Computed values

Calculations on Zr5TiN6 (space group P-6m2) with DFT (PBEsol) yield a mean atomic volume of 11.4 Å³/atom.

With GW (G0W0@r2SCAN), we obtain for Cs2PbSeSO8 (space group R3m) a calculated band-gap energy of 6.38 eV.

Calculations on Zr2N2Se (space group P63/mmc) (-1% biaxial strain in the (0001) plane) with DFT (r2SCAN) yield a mean atomic volume of 15.1 Å³/atom.

With HSEsol, we obtain for Ta₄CuAg₃Al₄ intermetallic (space group P2/m) a mean atomic volume of 15.5 Å³/atom.

Calculations on LaOH (space group R-3m) (on the lattice of AcOH) with DFT (r2SCAN) yield a lowest q = 0 optical phonon frequency ν_opt (minus sign if imaginary) of 86.36 cm⁻¹, an average high-frequency dielectric constant of 4.176, a long-wavelength index of refraction (isotropic average) of 2.044 and a birefringence (ne − no) of -0.002.

Calculations on Ba₃Sr₃As₄P₂ (space group P-62m) with hybrid DFT (HSE06) yield a calculated Eg^dir of 1.336 eV.

Calculations on CuF2 (space group Cmce) with rVV10 yield a magnetic moment per atom of 0.33 μB/atom.

With B1WC, we obtain for Si₂N₂O (space group Cmc2₁) (+4.5% biaxial strain in the (001) plane, other dimensions held) a calculated Eg^dir of 5.752 eV.

Calculations on RbK₂TlBr₄ (rubidium potassium thallium bromide) (space group P2/m) (+3.6% biaxial strain in the (001) plane, other dimensions held) with DFT (PBEsol) yield an elastic strain energy of 9.423 meV per atom and a mean in-plane normal stress in the tension-positive convention of 1.066 GPa.

With hybrid DFT (HSE06), we obtain for MoNi₂ intermetallic (space group Fd-3m) a ν (Hill average) of 0.264, an isotropic aggregate VP of 6.826 km s⁻¹, a transverse acoustic velocity vT in polycrystalline form of 3.863 km s⁻¹ and a θD^el of 561.1 K.

Calculations on Cu₃Al₅ intermetallic (space group Cmm2) with DFT (r2SCAN) yield an electrical resistivity at 300 K of 5.6 μΩ cm.

With DFT (PBEsol), we obtain for B1 TiC (+1.5% uniaxial strain along [001]) an electrical resistivity at 300 K of 12.9 μΩ cm. Experimentally, unstrained TiC (face centered cubic, Fm-3m) has a resistivity of 60 μΩ cm (293 K).

With DFT (PBEsol), we obtain for Li2In (space group I4/mmm) (on the lattice of Mg2In) an electronic DOS in a window of about ±0.2 eV centered on the Fermi energy of 0.351 states/eV per atom, an orientationally averaged unscreened plasma frequency of 6.386 eV, a Drude ħω_p (ab-plane component) of 6.934 eV, an ωp ∥ c of 5.120 eV, a bulk resistivity × MFP, directional mean of 12.92 10⁻¹⁶ Ω m² and an ab-plane ρ × λ of 11.32 10⁻¹⁶ Ω m².

Calculations on Si7C (space group Amm2) (-3% biaxial strain in the (010) plane) with DFT (r2SCAN) (remark: doubtful) yield an electrical resistivity at 300 K of 44.8 μΩ cm.

Calculations on KSnSe2S (space group P-1) with hybrid DFT (HSE06) (remark: doubtful: it relaxed to a cell whose proportions differ from the given one's by over 8%) yield an electron band mass of 0.74 m0.

With DFT (PBEsol), we obtain for NaLiBe₂As₂ (sodium lithium beryllium arsenide) (space group P-3m1) a lowest q = 0 optical phonon frequency ν_opt (minus sign if imaginary) of 74.72 cm⁻¹, an average high-frequency dielectric constant of 9.647 and a long-wavelength index of refraction (isotropic average) of 3.106.

Calculations on Sc2AsS (space group P63/mmc) with DFT (PBEsol) (remark: without LO-TO splitting) yield an ω_max(Γ) of 302 cm⁻¹.

Calculations on RbCdAsBr3Cl3 (space group P1) with DFT (PBEsol) (remark: doubtful) yield a hole conductivity effective mass (directional harmonic mean) of 4.118 m0.

With DFT (PBEsol), we obtain for Zn₄Se₂STe (space group Pm) (remark: doubtful) a low-frequency dielectric constant of 10.4.

With DFT (r2SCAN), we obtain for La₃AlO (lanthanum aluminum oxide) (space group Pm-3m) (+3.38% shear strain between [110] and [001]) a lowest q = 0 optical phonon frequency ν_opt (minus sign if imaginary) of 88.56 cm⁻¹.

Calculations on Ti₆Mn₃TlSn₂ intermetallic (space group Cmmm) with hybrid DFT (HSE06) yield a lowest q = 0 optical phonon frequency ν_opt (minus sign if imaginary) of 77.73 cm⁻¹.

Calculations on Co₂SbAsTe₂ (space group P2₁) with DFT (PBEsol) yield a bulk modulus B0 of 119 GPa.

With DFT (PBEsol), we obtain for SrAuCuSi₂ (strontium gold copper silicide) (space group I-4m2) a lowest q = 0 optical phonon frequency ν_opt (minus sign if imaginary) of 73.00 cm⁻¹.

With r2SCAN+SOC, we obtain for MgCdZn₄Se₂Te₄ (space group C222) a mean atomic volume of 28.3 Å³/atom.